Simulation summary

At the PBE0-D3(BJ)//ωB97X-D3(BJ) level, the gas-phase dissociation P(NH2)(NHtBu)2 → P(NH2)(NHtBu) + NHtBu (remark: not checked against measurements) shows a ΔE_diss(0 K) of 3.09 eV.
At the r²SCAN on HSE06 geometries level, a S–vacancy defect pair (SC–VSi) in 4H-SiC (4H polytype, charge -1, spin 1/2, on the hexagonal site of C and the quasi-cubic site of Si, about C1 symmetry, nucleus: C with 3 Si at 1.79 Å, 3.41 Å from the atom with the most spin) shows an atomic spin population (Voronoi partitioning) of 0.046 electrons.
According to RPBE on rescaled rev-vdW-DF2 geometries, hydrogen diffusion from below toward the Rh(100) surface (the most weakly bound atom of an adsorbed layer of 15.5 H atoms/nm² (9 per cell), with the others left on the surface, from its most stable site up to 2.15 Å deep to that on the surface) (remark: not checked against measurements) has a zero-point-exclusive overall barrier height of 0.21 eV.
At the rev-vdW-DF2 level, SiHCl3* on NbSi2(10-12) (Si-terminated) with 16.3 F per nm² pre-adsorbed (1.53 nm² cell) (remark: the surface itself rearranges; the layer has a lower arrangement that the search missed; may include a further rebuilding of the surface) shows a longest Cl-Si bond length in the adsorbate of 2.05 angstrom and an internal Si-H bond length of the adsorbate of 1.48 angstrom.
At the HSE06 + one-dimensional multiphonon theory level, a Hf–Na defect pair (Hf_Si–Na_i) in low quartz (SiO2) (net spin 0 μB at charge +1 and 1 μB at charge 0) (remark: one charge is never the lowest (negative U); from an extrapolated curve; near or past the s-wave limit, so it only shows fast capture; such values missed their lab check badly, and real capture can be far faster) shows an electron capture cross-section σn at room temperature via direct multiphonon emission, defect charge q = +1 before capture of 1e-12 cm², an electron capture cross-section σn at 150 K via direct multiphonon emission, defect charge q = +1 before capture of 1.2e-12 cm², an electron capture cross-section σn at 450 K via direct multiphonon emission, defect charge q = +1 before capture of 9.1e-13 cm², an electron capture coefficient Cn at room temperature by direct multiphonon capture, initial charge state +1 of 1.7e-05 cm³/s and an apparent activation energy for thermally activated electron capture, from σn(T) near 300 K, capture at charge +1 of -0.01 eV.
At the r2SCAN level, Ge_In near the a-HfO2/a-In3GaZn2O8 interface (0.7 Å into the amorphous In3GaZn2O8 from interface 2, at a site bonded to 6 O, Fermi level at the VBM of amorphous In3GaZn2O8, against Ge and tetragonal In) (remark: one site in one model; not checked against measurements) shows a formation energy (q = +1) of -0.81 eV and a formation energy (q = -1) of 3.92 eV.
According to HSE06, a B–N defect pair (B_Al–N_i) in wurtzite AlN (charge +2, spin 1/2, about Cs symmetry, nucleus: N with 1 N at 1.41 Å and 3 Al at 1.94 to 2.21 Å, 1.41 Å from the atom with the most spin) has a smallest-magnitude principal value of the ¹⁴N hyperfine tensor of -4.99 MHz, a ¹⁴N A-tensor eigenvalue of intermediate magnitude of -5.78 MHz, a largest-magnitude principal value of the ¹⁴N hyperfine tensor of 17.0 MHz and a core spin-polarisation contribution to the ¹⁴N Fermi contact term of -6.17 MHz.
At the HSE06 on r²SCAN geometries level, an O vacancy (charge +1; the missing O was bonded to 2 Ga and 1 Zn; nearest metals Ga at 1.7 Å, Ga at 1.8 Å, Zn at 2.1 Å, Zn at 3.1 Å and Ga at 3.3 Å) in gallium zinc oxide (amorphous, 2 Ga per 1 Zn) (remark: not checked against measurements; a learned potential made the glass; this form is never the stable one in HSE06) shows an overall ESR hyperfine broadening from In, Ga and H nuclei (standard deviation σ) of 69.1 mT, a standard deviation of the full EPR spectrum due to In, Ga and H hyperfine splittings excluding the largest-contributing nucleus of 20.0 mT and a spin participation ratio (as a fraction of a cell of about 170 atoms) of 0.040.
At the HSE06 on r²SCAN geometries level, an In atom (neighbours O at 2.08, 2.16, 2.20 and 2.29 Å; H at 1.73 Å; nearest metal In at 3.26 Å; 1.73 Å from the defect) at two interstitial H from a split H2 (charge 0; as one H on metal and a hydroxyl; the metals nearest to either H are In at 1.7 Å, Ga at 2.5 Å, In at 2.7 Å, In at 2.8 Å and In at 3.0 Å) in indium gallium oxide (amorphous, 2 In per 1 Ga) (remark: such values missed their lab check, which had only other elements; a learned potential made the glass) shows a quadrupole coupling constant C_Q of ¹¹⁵In of -480 MHz and an asymmetry parameter η of the electric field gradient tensor of 0.34.
According to ωB97M-V//ωB97X-D3(BJ), the protonolysis reaction GeCl3OH(g) + H2O(g) → GeCl2(OH)2(g) + HCl(g) (remark: this method missed its lab check on activation energies) has an enthalpic barrier at 298 K from infinitely separated reactants along the singlet reaction path of 64.8 kJ mol⁻¹.
At the HSE06 on r²SCAN geometries level, hexagonal ZnO (P63mc) in which Ge substitutes for 2.08% of the Zn (dopant concentration 8.8×10²⁰ cm⁻³) (periodic array of neutral dopants, at the undoped r2SCAN lattice, site symmetry 3m, no spin-orbit coupling) (remark: not checked against measurements) shows a cell volume times rms matrix element of the dopant potential between conduction states separated by 0.60 Å⁻¹ and lying 1.05 eV from the band edge of 140 eV Å³.
According to r2SCAN, a N–vacancy defect pair (NO–VZn) in wurtzite ZnO (P6_3mc) (net spin 0 μB at charge +3 and 1 μB at charge +2, in a metastable form at charge +2) (remark: it has rearranged away from the named sites; the same atoms are lower as another defect; one charge is never the lowest (negative U); such barriers missed their lab check, and real ones can be far lower) has a hole capture barrier Eb (classical, CCD, initial charge state q = +2) of 0.13 eV.
According to HSE06, Ti on Bi's site in rhombohedral Bi2Te3 (R-3m) (remark: spin-orbit coupling matters here, and is left out; less sure for a partly filled d or f shell; this method missed its lab check) has a (+1/0) thermodynamic transition level above the valence band edge of 0.19 eV and a (+1/0) thermodynamic transition level below the conduction band edge of 0.67 eV.
At the r2SCAN level, a single indium vacancy near the interface of fully strained In0.5Ga0.5As on (001)-oriented InP (5.1 Å into the In0.5Ga0.5As from interface 1, at a site bonded to 4 As) (remark: one site in one model; the defect moves or rebonds away from this site; the same calculation in HSE06 missed its lab check) shows an effective correlation energy U_eff at charge state -1 of 0.21 eV.
At the ωB97X-D3(BJ) level, the gas-phase abstraction Ru(η4-C4H6)(η6-C6H5Et) + O → Ru(cyclo[C(CH2CH2)CHCHCHCHCH])(CH2CHCHCH2) + OH (PhEt: ethylbenzene) shows a Hirshfeld atomic charge of ruthenium in product 1 of 0.32 e, an O-H distance (new bond, second product) of 0.98 angstrom, an O–H Mayer bond order in the second product (new bond) of 0.99 and a Hirshfeld atomic charge of O in the second reaction product of -0.17 e.
At the ωB97M-V/C-PCM//B3LYP-D4 with no outer waters and a literature proton hydration energy level, the aqueous equilibrium [Y(C6H6O7)(H2O)5]⁺ ⇌ [Y(C6H5O7)(H2O)5] + H⁺ (ligand, in any protonation state: citrate) (remark: the same calculation in ωB97M-V/SMD missed its lab check) shows a pK_a at 25 °C of 1.2.